- TiSiN2O (Cc), under 8 GPa pressure: DFT (r2SCAN) maximum distance from O to its first-shell neighbors 1.813 Å, ΔV/V -10.95 %
- La2Sr3K2O7 (Immm), +1.2% uniaxial strain parallel to [100]: DFT (PBEsol) maximum distance from O to its first-shell neighbors 2.858 Å, average transverse strain -0.327 %
- Zr2LaKO6 (Pmma), (001) in-plane biaxial strain of +1.5%: DFT (PBE) maximum distance from O to its first-shell neighbors 2.379 Å, strain component in the direction normal to (001) -1.032 %
- Hg2OI (C2/c), +1.6% uniaxial strain along [100]: PBE+D3(BJ) maximum distance from O to its first-shell neighbors 2.189 Å, average transverse strain -0.884 %
- VGaO4 (Cmmm), under 10 GPa pressure: DFT (PBEsol) maximum distance from O to its first-shell neighbors 1.995 Å, ΔV/V -4.421 %
- GeSiO4 (Cmmm), (001) in-plane biaxial strain of +1%: DFT (PBEsol) maximum distance from O to its first-shell neighbors 1.950 Å, strain component in the direction normal to (001) -0.553 %
- Sc2GeSiO7 (Cm), at 4 GPa: DFT (PBE) maximum distance from O to its first-shell neighbors 1.761 Å, ΔV/V -2.743 %
- WCuO4 (P-1), -1% uniaxial strain parallel to [010]: DFT (PBE) maximum distance from O to its first-shell neighbors 2.043 Å, average transverse strain 0.374 %
- TaVO5 (Pm), at 6 GPa: DFT (PBEsol) maximum distance from O to its first-shell neighbors 2.062 Å, ΔV/V -6.530 %
- MoHfO5 (Pm), (001) in-plane biaxial strain of -0.75%: DFT (PBEsol) maximum distance from O to its first-shell neighbors 2.132 Å, strain component in the direction normal to (001) 0.389 %
- sinoite (Si2N2O), (010) in-plane biaxial strain of -4.5%: DFT (PBEsol) maximum distance from O to its first-shell neighbors 1.620 Å, strain component in the direction normal to (010) 1.778 %
- thenardite (Na2SO4) (Fddd): DFT (PBEsol) maximum distance from O to its first-shell neighbors 1.494 Å
- ZrHfO4 (Pc), (100) in-plane biaxial strain of -1%: DFT-LDA maximum distance from O to its first-shell neighbors 2.208 Å, strain component in the direction normal to (100) 0.765 %
- MnSrCO2 (Pmmm), +2% uniaxial strain parallel to [100]: DFT (PBEsol) maximum distance from O to its first-shell neighbors 1.968 Å, average transverse strain -0.413 %
- TiSiO4 (P2), -0.8% uniaxial strain along [010]: DFT (PBEsol) maximum distance from O to its first-shell neighbors 1.813 Å, average transverse strain 0.025 %
- Zr2CaBaO6 (Imm2): DFT (PBE) maximum distance from O to its first-shell neighbors 2.145 Å